Task: estimate the r2SCAN and r2SCAN+rVV10 result for K2S2 (P-62m).
Answer: refractive indices for light polarised (across c) 1.655 and refractive indices for light polarised (along c) 1.880

Task: estimate the r2SCAN result for Ag2BeSnS4 (I-4, tetragonal).
Answer: refractive indices for light polarised (across c) 2.592 and refractive indices for light polarised (along c) 2.557

Q: What does r2SCAN give for CaMg2AsP (P3m1, trigonal)?
A: The refractive indices for light polarised (across c) is 2.694 and the refractive indices for light polarised (along c) is 2.745.

Task: estimate the r2SCAN result for Cu3VTe2Se2 (Cmm2, orthorhombic).
Answer: refractive indices for light polarised (along a) 3.088, refractive indices for light polarised (along b) 2.961 and refractive indices for light polarised (along c) 2.946